Relaxed structures from a DFT study of Sn on Zn's site near the interface of amorphous Al2O3 on amorphous InGaZn4O7

They can include metastable forms and reference structures, such as a clean host or a free molecule. Learned potentials proposed many of the starting structures, and made any amorphous part.

A periodic cell (Al52Ga11In11O155SnZn43), relaxed in r2SCAN:
273
Lattice="11 0 0 0 11 0 0 0 25.5228" pbc="T T T"
Al 3.592 1.233 0.009
Zn 2.401 6.316 0.146
Zn 0.532 1.28 0.179
O 5.375 3.816 0.21
O 8.621 7.789 0.204
Zn 3.419 3.94 0.379
Al 10.95 4.506 0.448
Zn 5.136 8.912 0.388
Ga 6.689 0.552 0.515
Zn 10.617 7.878 0.47
O 7.056 9.776 0.568
In 7.751 5.855 0.683
O 3.312 9.055 0.903
Zn 8.663 2.493 1.317
O 1.885 4.559 1.286
O 6.04 7.299 1.476
O 3.858 1.891 1.647
O 10.42 1.62 1.816
Sn 4.215 6.604 1.99
O 6.859 1.419 2.118
O 7.674 4.066 2.051
In 7.785 8.523 2.13
O 10.554 4.475 2.244
O 0.798 7.595 2.178
In 5.696 3.223 2.277
Zn 1.179 5.718 2.647
O 8.658 6.671 2.641
Zn 2.257 8.919 2.568
Zn 10.665 10.991 2.812
Ga 2.997 0.979 3.035
O 9.531 9.435 2.985
O 1.621 10.698 3.072
Zn 0.32 2.848 3.172
O 4.755 5.036 3.197
Zn 10.414 7.726 3.591
O 3.796 7.88 3.591
O 6.931 9.647 3.637
In 8.902 4.834 3.659
O 4.37 0.047 3.814
Zn 6.269 0.657 3.828
O 2.118 2.428 3.849
O 5.402 2.652 4.334
Zn 5.292 8.951 4.435
O 1.901 5.495 4.471
Ga 8.62 10.09 4.618
In 3.36 3.856 4.699
O 10.253 0.217 4.818
O 10.177 3.371 4.78
Zn 5.686 5.804 4.771
O 0.891 8.4 4.896
O 9.901 6.323 5.091
Zn 2.561 7.326 5.09
O 7.488 5.035 5.244
Zn 0.995 10.352 5.168
O 7.622 0.523 5.329
O 6.321 7.416 5.546
Zn 4.23 0.502 5.702
In 0.337 4.842 5.796
O 8.887 8.686 5.785
Zn 9.428 1.663 5.906
Ga 8.092 6.903 5.902
O 4.613 4.742 6.052
O 2.388 0.226 6.206
In 6.413 3.28 6.17
O 5.082 9.788 6.171
In 10.699 7.975 6.64
O 1.843 3.601 6.657
O 3.245 7.763 6.834
Zn 6.627 10.87 6.897
O 5.335 1.509 6.982
Zn 1.508 1.673 7.024
O 8.163 2.502 7.147
Zn 5.327 8.215 7.253
O 0.562 6.187 7.451
O 0.73 9.483 7.548
Zn 2.739 9.61 7.455
O 10.695 1.521 7.602
O 8.716 6.938 7.727
Zn 4.668 5.191 7.944
O 6.221 4.088 8.19
Zn 2.33 6.819 8.23
O 6.744 9.682 8.418
Zn 9.698 2.898 8.546
Ga 1.988 3.851 8.525
O 5.596 6.812 8.526
Zn 4.235 1.202 8.558
Zn 0.027 10.886 8.654
Zn 6.99 2.41 8.793
Zn 7.296 5.662 8.838
O 2.558 2.128 8.882
O 3.842 10.316 8.91
Zn 10.246 5.743 8.968
O 3.122 5.149 9.117
In 8.318 8.553 9.152
O 8.781 4.5 9.334
O 0.402 4.026 9.412
O 9.502 10.169 9.703
O 5.689 1.424 9.91
O 2.379 7.737 9.867
O 8.558 2.071 10.072
Zn 5.69 10.263 10.078
O 10.44 7.165 10.261
O 1.162 10.988 10.263
O 7.527 7.105 10.418
Zn 5.517 7.3 10.395
In 2.844 9.628 10.691
Ga 8.554 0.404 10.831
In 2.148 1.713 10.976
Ga 8.424 3.701 11.108
Ga 1.085 7.278 11.061
Zn 3.472 5.126 11.213
O 4.768 8.865 11.246
O 6.6 3.92 11.338
Ga 5.406 2.49 11.379
Zn 0.417 4.413 11.375
Zn 10.777 9.996 11.412
O 7.171 10.383 11.351
O 3.704 3.203 11.491
Zn 8.98 6.967 11.732
O 3.502 0.333 11.803
O 9.611 4.956 11.829
O 4.943 6.155 11.936
O 1.709 5.779 12.043
O 1.195 8.83 12.043
O 9.776 0.447 12.189
O 0.731 2.679 12.159
O 9.405 8.667 12.642
Zn 6.467 5.316 12.77
O 8.459 2.665 12.878
Zn 4.736 7.857 12.977
Zn 7.737 9.582 13.016
O 5.643 1.637 13.115
Ga 10.191 2.004 13.134
Al 4.133 0.533 13.409
O 8.005 6.24 13.6
Zn 0.016 8.594 13.692
Zn 9.668 5.288 13.786
O 3.012 7.529 13.869
Al 2.006 6.068 14.016
Ga 7.119 2.43 14.107
Zn 1.588 2.691 14.139
Zn 4.322 3.261 14.066
O 6.343 8.318 14.1
O 2.742 4.429 14.218
O 0.218 6.677 14.212
O 3.205 1.66 14.289
O 6.192 4.08 14.33
O 4.233 9.98 14.323
O 0.216 1.252 14.41
O 10.536 3.737 14.383
O 7.212 10.629 14.602
O 1.248 9.626 14.835
Al 2.865 8.914 14.939
Al 7.574 7.31 14.971
Al 5.79 9.752 15.253
Al 0.381 0.004 15.553
O 7.81 1.883 15.752
O 9.053 7.824 15.83
O 9.728 10.416 15.948
Al 8.14 0.173 15.966
O 4.353 5.691 16.022
O 1.809 5.986 15.967
Al 0.183 6.706 16.04
Al 10.771 3.775 16.104
Al 2.962 4.441 16.144
Al 5.904 4.77 16.058
O 4.601 3.241 16.151
O 6.832 6.365 16.235
O 1.504 3.251 16.252
O 5.332 0.147 16.547
O 10.104 5.415 16.582
O 3.198 8.402 16.583
O 6.36 8.879 16.698
O 7.402 4.145 16.98
Al 9.744 8.958 16.963
O 0.909 0.539 17.062
Al 4.845 1.772 17.097
O 0.343 8.177 17.061
O 9.861 2.862 17.232
Al 3.545 6.472 17.44
Al 1.63 1.997 17.53
Al 7.974 2.523 17.514
Al 8.553 5.36 17.544
O 7.746 10.99 17.711
Al 6.439 7.443 17.808
Al 1.935 8.628 17.822
O 3.296 1.523 17.937
O 3.075 4.713 17.941
Al 6.088 10.225 17.97
O 6.179 2.314 18.194
O 5.052 6.53 18.462
O 7.8 6.589 18.581
O 2.451 7.191 18.64
O 9.488 9.404 18.666
O 2.216 10.015 18.824
O 1.106 2.934 18.927
O 8.8 1.88 19.077
Al 10.208 3.06 19.091
O 9.178 4.557 19.092
O 6.006 8.803 19.086
Al 8.956 0.119 19.228
Al 3.333 0.316 19.238
O 5.095 0.113 19.311
Al 2.528 4.174 19.511
Al 5.764 3.072 19.712
O 3.971 3.075 20.12
O 6.477 4.661 20.062
O 1.149 5.303 20.074
Al 5.216 5.901 20.11
O 0.735 8.383 20.142
Al 10.005 8.467 20.062
Al 8.196 5.587 20.175
O 10.685 0.232 20.258
Al 2.043 6.959 20.352
Al 1.189 10.114 20.417
O 9.361 6.946 20.484
O 7.775 10.8 20.549
Al 5.076 8.6 20.587
O 3.587 5.548 20.651
Al 6.118 0.314 20.827
O 2.47 0.374 20.782
O 10.529 3.025 20.928
O 3.348 8.302 21.006
O 5.96 2.039 21.136
O 5.899 7.122 21.216
Al 0.551 4.367 21.411
Al 10.752 1.424 21.643
O 9.505 9.164 21.632
O 5.358 9.949 21.656
Al 4.329 2.579 21.854
O 2.163 3.761 22.028
O 8.374 5.511 22.066
O 1.854 6.648 22.169
Al 9.044 7.26 22.201
Al 8.43 10.493 22.22
O 0.983 10.003 22.349
O 9.242 1.142 22.512
Al 3.299 5.285 22.523
Al 2.376 0.254 22.573
O 4.02 1.066 22.728
O 4.73 4.041 22.823
Al 3.012 8.021 22.799
O 1.093 1.558 22.869
O 10.778 4.829 22.943
O 6.867 0.309 23.025
Al 6.008 7.173 23.138
O 7.671 7.87 23.069
O 4.253 6.763 23.173
O 10.463 7.493 23.258
Al 8.973 4.563 23.416
Al 10.643 9.292 23.373
Al 5.109 10.54 23.367
O 7.526 3.384 23.474
O 3.287 9.797 23.508
Al 7.912 1.668 23.551
Al 0.789 6.331 23.637
Al 1.647 3.18 23.722
O 9.001 9.946 23.884
Al 5.987 4.204 24.081
O 2.271 5.039 24.084
O 5.796 8.856 24.098
O 6.552 5.847 24.327
O 2.067 7.766 24.355
O 3.041 2.584 24.62
Al 7.746 8.89 24.559
O 0.362 3.061 25.006
O 5.073 0.357 25.107
O 0.337 9.474 25.073
Al 2.166 9.47 25.071
O 9.196 4.649 25.204
O 8.069 1.491 25.281
O 0.329 6.146 25.4
O 2.132 0.257 25.491

A periodic cell (Al52Ga11In11O155SnZn43, charge +2), relaxed in r2SCAN:
273
Lattice="11 0 0 0 11 0 0 0 25.5228" pbc="T T T"
O 2.146 0.293 0.034
Zn 10.314 7.882 0.019
Al 3.582 1.328 0.061
O 8.415 7.702 0.108
Zn 0.53 1.32 0.188
O 5.539 4.013 0.204
Al 10.635 4.554 0.346
Zn 5.008 8.857 0.291
Ga 6.623 0.487 0.495
Zn 2.001 7.037 0.502
In 7.468 5.716 0.62
O 6.954 9.71 0.561
O 3.163 8.826 0.852
O 5.827 7.26 1.281
O 2.957 5.583 1.416
Zn 8.621 2.214 1.464
O 3.961 1.872 1.706
O 10.428 1.52 1.842
O 6.843 1.291 2.132
O 7.757 3.848 2.098
O 10.802 4.454 2.142
In 7.806 8.446 2.061
In 5.706 3.129 2.286
O 1.035 7.517 2.262
Sn 4.396 6.538 2.366
O 8.257 6.458 2.494
Zn 1.26 5.613 2.695
Zn 2.34 8.972 2.699
Zn 10.741 10.867 2.802
O 9.591 9.299 2.926
Ga 3.058 0.973 3.078
O 1.676 10.712 3.078
Zn 0.298 2.733 3.191
O 4.979 4.96 3.348
In 8.897 4.803 3.626
Zn 10.625 7.773 3.647
O 6.99 9.544 3.602
O 3.84 7.902 3.687
O 2.154 2.456 3.791
O 4.398 10.97 3.832
Zn 6.287 0.576 3.856
O 5.408 2.575 4.385
O 2.028 5.445 4.482
Zn 5.416 8.919 4.55
Ga 8.653 10.013 4.577
O 10.197 3.351 4.725
O 10.264 0.157 4.777
In 3.391 3.74 4.849
O 9.983 6.274 4.884
Zn 5.784 5.728 5.003
O 0.974 8.395 4.97
Zn 2.579 7.27 5.195
O 7.645 0.424 5.321
O 7.608 5.007 5.347
Zn 0.968 10.348 5.354
O 6.396 7.402 5.61
Zn 4.3 0.48 5.723
O 8.994 8.607 5.702
In 0.37 4.819 5.751
Zn 9.458 1.586 5.912
Ga 8.181 6.871 5.912
O 2.46 0.254 6.206
In 6.471 3.201 6.214
O 4.651 4.662 6.152
O 5.122 9.767 6.233
O 1.878 3.582 6.646
In 10.738 7.974 6.736
O 3.317 7.758 6.877
O 5.394 1.461 7.023
Zn 6.69 10.837 6.951
Zn 1.573 1.648 7.098
O 8.202 2.405 7.154
O 0.618 6.157 7.398
Zn 5.419 8.213 7.355
O 0.764 9.586 7.452
Zn 2.818 9.608 7.467
O 10.734 1.516 7.575
O 8.863 6.966 7.71
Zn 4.718 5.097 8.057
O 6.281 4.021 8.22
Zn 2.399 6.784 8.241
O 6.798 9.59 8.426
Zn 9.735 2.879 8.548
Ga 2.007 3.851 8.531
Zn 4.275 1.195 8.599
O 5.638 6.744 8.56
Zn 0.064 10.906 8.68
Zn 7.042 2.354 8.834
O 2.596 2.135 8.89
Zn 7.311 5.615 8.912
O 3.888 10.308 8.93
Zn 10.269 5.73 8.96
O 3.133 5.142 9.148
O 8.815 4.478 9.321
In 8.395 8.528 9.252
O 0.416 4.027 9.394
O 9.556 10.182 9.703
O 2.312 7.796 9.809
O 5.729 1.39 9.942
O 8.608 2.057 10.082
Zn 5.715 10.228 10.09
O 10.419 7.192 10.218
O 1.196 0.004 10.271
O 7.549 7.054 10.436
Zn 5.546 7.274 10.426
In 2.866 9.625 10.71
Ga 8.585 0.391 10.843
In 2.175 1.72 11.007
Ga 1.064 7.301 11.037
Ga 8.449 3.691 11.12
O 4.777 8.839 11.246
O 6.621 3.929 11.31
Zn 3.467 5.121 11.274
O 7.238 10.292 11.303
Ga 5.434 2.49 11.388
Zn 0.434 4.413 11.374
O 3.729 3.202 11.495
Zn 10.821 10.036 11.45
O 3.531 0.331 11.799
O 9.631 4.96 11.823
Zn 8.993 6.949 11.768
O 1.701 5.805 12.016
O 4.95 6.145 11.957
O 1.211 8.833 12.044
O 9.776 0.443 12.223
O 0.733 2.682 12.154
O 9.425 8.657 12.636
Zn 6.484 5.307 12.769
O 8.456 2.663 12.865
Zn 4.745 7.849 12.996
Zn 7.766 9.581 13.026
O 5.665 1.627 13.105
Ga 10.192 2.017 13.152
Al 4.152 0.541 13.409
O 8.015 6.236 13.598
Zn 0.024 8.59 13.698
Zn 9.678 5.285 13.791
O 3.011 7.542 13.864
Zn 4.315 3.284 14.05
Al 2.002 6.089 14.024
Ga 7.119 2.434 14.104
Zn 1.588 2.69 14.149
O 6.358 8.322 14.093
O 2.718 4.442 14.204
O 0.216 6.669 14.212
O 3.217 1.677 14.266
O 6.185 4.081 14.319
O 4.239 9.983 14.311
O 0.234 1.248 14.405
O 10.504 3.712 14.382
O 7.217 10.645 14.584
O 1.246 9.627 14.838
Al 2.867 8.928 14.932
Al 7.585 7.314 14.964
Al 5.798 9.763 15.232
Al 0.373 0.003 15.553
O 7.803 1.898 15.746
O 9.066 7.819 15.827
O 9.716 10.423 15.94
Al 8.135 0.191 15.956
Al 5.889 4.78 16.046
O 4.345 5.707 15.989
O 1.816 6.024 15.976
Al 0.168 6.717 16.044
O 4.58 3.259 16.137
Al 10.738 3.767 16.103
Al 2.956 4.448 16.129
O 1.481 3.268 16.244
O 6.844 6.369 16.232
O 5.321 0.167 16.52
O 10.086 5.413 16.566
O 3.196 8.419 16.579
O 6.375 8.902 16.681
O 7.378 4.149 16.976
Al 9.732 8.971 16.959
O 0.89 0.537 17.068
Al 4.822 1.788 17.077
O 0.33 8.194 17.066
O 9.841 2.85 17.24
Al 3.502 6.509 17.384
Al 1.594 2.01 17.517
Al 7.944 2.528 17.517
Al 8.516 5.388 17.509
O 7.729 0.031 17.706
Al 6.414 7.468 17.788
Al 1.924 8.657 17.809
O 3.267 1.552 17.913
O 3.059 4.739 17.915
Al 6.069 10.25 17.939
O 6.145 2.33 18.19
O 5.015 6.562 18.418
O 7.772 6.614 18.571
O 2.421 7.21 18.623
O 9.463 9.433 18.661
O 2.208 10.037 18.828
O 1.075 2.949 18.922
O 8.759 1.911 19.104
Al 10.173 3.08 19.09
O 9.159 4.586 19.072
O 5.964 8.835 19.062
Al 8.926 0.147 19.221
Al 3.306 0.358 19.218
O 5.064 0.139 19.273
Al 2.485 4.188 19.458
Al 5.722 3.1 19.7
Al 9.991 8.502 20.049
O 3.92 3.109 20.095
O 6.436 4.691 20.053
O 1.122 5.303 20.07
Al 8.172 5.623 20.131
Al 5.171 5.93 20.055
O 0.715 8.412 20.15
O 10.662 0.256 20.253
Al 2.006 6.972 20.325
Al 1.174 10.15 20.392
O 9.335 6.991 20.474
Al 5.01 8.652 20.546
O 7.738 10.802 20.547
O 3.554 5.58 20.636
Al 6.078 0.342 20.773
O 2.441 0.437 20.774
O 10.5 3.036 20.948
O 3.288 8.342 20.993
O 5.881 2.052 21.129
O 5.821 7.163 21.168
Al 0.549 4.363 21.412
O 9.522 9.192 21.649
O 5.273 10.014 21.624
Al 10.718 1.43 21.654
Al 4.238 2.613 21.824
O 8.355 5.539 22.02
O 2.161 3.758 22.053
O 1.809 6.645 22.148
Al 9.005 7.283 22.186
Al 8.361 10.476 22.216
O 0.951 10.068 22.335
O 9.221 1.106 22.531
Al 3.261 5.327 22.483
Al 2.332 0.314 22.56
O 3.941 1.143 22.783
O 4.681 4.056 22.828
Al 2.956 8.058 22.762
O 1.044 1.602 22.941
O 6.819 0.309 23.04
O 10.776 4.82 22.969
Al 5.942 7.21 23.036
O 7.595 7.949 22.951
O 4.188 6.804 23.16
Al 8.945 4.56 23.319
O 10.405 7.5 23.325
Al 10.586 9.351 23.291
Al 5.045 10.597 23.339
O 7.536 3.359 23.392
O 3.229 9.839 23.507
Al 7.892 1.641 23.56
Al 0.825 6.332 23.658
Al 1.619 3.238 23.766
O 8.929 9.925 23.894
Al 6.036 4.216 23.957
O 5.722 8.881 24.038
O 2.248 5.077 24.099
O 6.525 5.877 24.162
O 1.933 7.837 24.269
Al 7.611 8.895 24.494
O 2.999 2.72 24.774
O 0.26 9.539 25.039
Al 2.086 9.557 25.011
O 5.002 0.366 25.108
O 0.371 3.15 25.11
O 9.042 4.717 25.109
O 7.995 1.471 25.293
Zn 3.581 4.418 25.438
O 0.279 6.148 25.449

A periodic cell (Al52Ga11In11O155SnZn43, charge +2), relaxed in r2SCAN:
273
Lattice="11 0 0 0 11 0 0 0 25.5228" pbc="T T T"
Al 3.541 1.264 0.027
O 5.451 3.896 0.181
O 8.47 7.711 0.168
Zn 0.539 1.329 0.258
Al 10.684 4.522 0.329
Zn 5.058 8.837 0.309
Zn 2.083 7.031 0.449
Ga 6.593 0.486 0.513
Zn 10.412 7.798 0.542
In 7.598 5.747 0.649
O 6.912 9.696 0.607
O 3.533 8.274 1.246
Zn 8.584 2.274 1.447
O 2.92 5.52 1.437
O 6.086 7.09 1.475
O 3.902 1.815 1.669
O 10.39 1.532 1.85
O 6.817 1.355 2.124
O 7.728 3.976 2.07
O 10.833 4.4 2.12
In 7.777 8.433 2.122
O 0.888 7.522 2.164
In 5.651 3.187 2.257
Sn 4.35 6.651 2.301
O 8.797 6.594 2.55
Zn 1.259 5.618 2.656
Zn 2.253 8.854 2.833
Zn 10.747 10.862 2.805
O 9.547 9.355 2.937
O 1.684 10.666 2.968
Ga 3.042 0.934 3.07
Zn 0.308 2.723 3.197
O 4.881 5.006 3.309
Zn 10.444 7.669 3.601
O 6.945 9.547 3.636
In 8.93 4.805 3.655
O 2.149 2.416 3.805
O 4.395 10.972 3.849
Zn 6.272 0.608 3.852
O 3.831 7.813 3.855
O 5.399 2.603 4.344
O 1.949 5.42 4.48
Zn 5.359 8.923 4.572
Ga 8.636 10.023 4.583
O 10.182 3.34 4.717
O 10.265 0.161 4.789
In 3.392 3.772 4.777
Zn 5.719 5.765 4.938
O 0.943 8.358 4.859
O 9.964 6.246 5.074
O 7.634 0.441 5.319
O 7.548 5.016 5.279
Zn 2.541 7.207 5.252
Zn 0.909 10.29 5.402
O 6.367 7.395 5.642
Zn 4.267 0.485 5.728
O 8.961 8.598 5.696
In 0.361 4.771 5.798
Zn 9.441 1.583 5.912
Ga 8.138 6.857 5.942
O 4.628 4.673 6.129
O 2.426 0.217 6.205
In 6.45 3.231 6.189
O 5.085 9.773 6.265
O 1.878 3.561 6.659
In 10.721 7.897 6.662
O 3.281 7.74 6.919
Zn 6.665 10.843 6.938
O 5.379 1.48 6.999
Zn 1.565 1.636 7.087
O 8.197 2.441 7.136
O 0.622 6.135 7.446
Zn 5.399 8.209 7.36
O 0.732 9.52 7.417
Zn 2.824 9.6 7.461
O 10.726 1.493 7.578
O 8.824 6.956 7.734
Zn 4.709 5.121 8.027
O 6.277 4.043 8.202
Zn 2.37 6.78 8.29
O 6.794 9.614 8.428
Zn 9.741 2.872 8.546
Ga 2.013 3.84 8.536
Zn 4.279 1.192 8.585
O 5.635 6.752 8.571
Zn 0.061 10.861 8.652
Zn 7.041 2.376 8.812
O 2.6 2.122 8.889
Zn 7.319 5.625 8.901
O 3.883 10.309 8.934
Zn 10.28 5.727 8.99
O 3.142 5.125 9.158
In 8.384 8.529 9.226
O 8.82 4.477 9.321
O 0.424 4 9.411
O 9.553 10.17 9.707
O 5.732 1.403 9.925
O 2.352 7.765 9.876
O 8.605 2.058 10.072
Zn 5.723 10.239 10.087
O 1.198 10.98 10.245
O 10.442 7.185 10.251
O 7.557 7.068 10.444
Zn 5.551 7.28 10.428
In 2.877 9.622 10.715
Ga 8.594 0.396 10.84
In 2.17 1.707 10.984
Ga 8.457 3.689 11.112
Ga 1.077 7.298 11.085
O 6.631 3.924 11.313
Zn 3.478 5.117 11.259
O 4.796 8.851 11.253
O 7.23 10.331 11.32
Ga 5.439 2.491 11.377
Zn 0.441 4.4 11.382
Zn 10.822 10.023 11.431
O 3.733 3.195 11.514
O 3.52 0.334 11.806
O 9.637 4.955 11.821
Zn 9.005 6.964 11.767
O 1.707 5.787 12.039
O 4.959 6.139 11.955
O 1.215 8.847 12.072
O 9.799 0.446 12.21
O 0.754 2.669 12.164
O 9.43 8.667 12.659
Zn 6.5 5.309 12.76
O 8.472 2.658 12.867
Zn 4.76 7.842 12.986
Zn 7.764 9.584 13.018
O 5.67 1.63 13.103
Ga 10.208 2.009 13.153
Al 4.157 0.547 13.407
O 8.027 6.24 13.601
Zn 0.033 8.628 13.719
Zn 9.689 5.289 13.781
O 3.014 7.538 13.836
Zn 4.323 3.286 14.026
Al 2.005 6.083 14.008
Ga 7.129 2.432 14.095
Zn 1.608 2.686 14.141
O 6.364 8.32 14.093
O 2.733 4.441 14.208
O 0.221 6.692 14.2
O 3.233 1.67 14.296
O 6.199 4.08 14.312
O 4.253 9.985 14.301
O 0.24 1.252 14.427
O 10.533 3.722 14.366
O 7.224 10.64 14.589
Al 2.89 8.922 14.9
O 1.274 9.646 14.89
Al 7.596 7.319 14.962
Al 5.803 9.757 15.229
Al 0.385 0.027 15.596
O 7.817 1.891 15.743
O 9.063 7.827 15.851
Al 8.151 0.182 15.951
Al 5.899 4.778 16.032
O 4.361 5.708 15.994
O 1.814 6.019 15.962
Al 0.17 6.718 16.025
O 9.733 10.416 15.956
O 4.592 3.268 16.128
Al 10.756 3.782 16.087
Al 2.966 4.457 16.124
O 1.495 3.281 16.247
O 6.861 6.368 16.232
O 5.321 0.158 16.529
O 10.085 5.422 16.539
O 3.254 8.369 16.529
O 6.369 8.897 16.678
O 7.385 4.158 16.964
Al 9.742 8.968 16.984
O 0.824 0.606 17.13
Al 4.835 1.793 17.052
O 0.343 8.189 17.058
O 9.85 2.879 17.227
Al 3.536 6.496 17.399
Al 1.613 2.053 17.537
Al 7.964 2.55 17.49
Al 8.515 5.413 17.481
Al 1.97 8.619 17.706
O 7.745 10.993 17.7
Al 6.428 7.47 17.784
O 3.285 1.559 17.91
O 3.068 4.746 17.922
Al 6.082 10.242 17.941
O 6.166 2.321 18.16
O 5.034 6.567 18.433
O 7.795 6.638 18.563
O 2.434 7.23 18.617
O 2.263 10.059 18.637
O 9.535 9.461 18.698
O 1.089 2.98 18.945
O 9.172 4.616 19.046
O 8.771 1.917 19.073
Al 10.175 3.111 19.069
O 6.002 8.83 19.062
Al 8.899 0.157 19.195
Al 3.368 0.342 19.183
O 5.102 0.138 19.295
Al 2.506 4.226 19.49
Al 5.749 3.1 19.663
O 6.458 4.688 20.018
Al 1.131 10.254 20.017
O 3.945 3.107 20.083
O 1.125 5.367 20.065
Al 8.188 5.644 20.112
Al 5.192 5.917 20.064
Al 10.011 8.556 20.139
O 0.754 8.534 20.205
O 10.675 0.289 20.266
Al 2.052 7.01 20.336
O 9.344 7.032 20.489
Al 5.071 8.621 20.549
O 7.763 10.81 20.545
O 3.565 5.578 20.629
O 2.397 0.293 20.713
Al 6.108 0.352 20.821
O 10.464 3.086 20.921
O 3.354 8.301 20.971
O 5.932 2.079 21.1
O 5.872 7.131 21.18
Al 0.534 4.404 21.387
Al 10.685 1.492 21.643
O 5.335 9.974 21.62
O 9.539 9.244 21.725
Al 4.309 2.631 21.803
O 2.151 3.816 22.005
O 8.367 5.51 21.995
O 1.828 6.687 22.17
Al 9.009 7.231 22.209
Al 8.356 10.515 22.23
Al 2.322 0.324 22.497
O 9.209 1.143 22.541
Al 3.262 5.323 22.493
O 3.942 1.136 22.675
O 1.07 1.658 22.798
O 4.691 4.061 22.821
Al 3.02 8.054 22.758
O 0.916 10.118 22.931
O 6.783 0.364 22.976
O 10.777 4.816 22.96
O 7.622 7.89 23.009
Al 5.971 7.165 23.062
O 4.215 6.784 23.166
Al 8.944 4.544 23.316
O 10.388 7.464 23.314
Al 5.042 10.571 23.316
O 7.519 3.373 23.407
O 3.29 9.837 23.397
Al 10.406 9.284 23.477
Al 7.864 1.661 23.567
Al 1.615 3.236 23.707
Al 0.798 6.349 23.664
O 8.802 9.978 23.935
Al 6.01 4.202 24.007
O 2.255 5.069 24.09
O 5.741 8.849 24.058
O 6.531 5.852 24.223
O 1.974 7.917 24.291
Al 7.608 8.845 24.552
Al 1.707 9.697 24.558
O 2.97 2.652 24.714
O 4.982 0.324 25.084
O 0.381 3.11 25.067
O 9.08 4.679 25.107
O 0.064 9.414 25.231
O 7.953 1.474 25.297
O 0.319 6.117 25.443
O 2.097 0.209 25.464
Zn 3.505 4.335 25.489
